First-principles data

Formula & System & Theory & Remark & Local s spin magnetization inside the PAW sphere [electrons] & Atomic p spin population (PAW sphere) [electrons] & d spin density integrated over the atom's PAW sphere [electrons] \\
\hline
amorphous InGaZnO$_4$ generated with a cooling rate of 3 K/ps & Zn atom (neighbours O at 1.97, 2.01, 2.05 and 2.06 Å; nearest metal Zn at 2.79 Å; 4.61 Å from the defect) at an O vacancy (charge +1; the missing O was bonded to 1 Ga and 3 Zn; nearest metals Ga at 1.9 Å, Zn at 2.1 Å, Zn at 2.8 Å, Zn at 3.1 Å and Ga at 3.3 Å) & r2SCAN & a learned potential made the glass; it may ionize in a larger cell; this form is never the stable one in HSE06 & 0.003 & 0.002 & 0.002 \\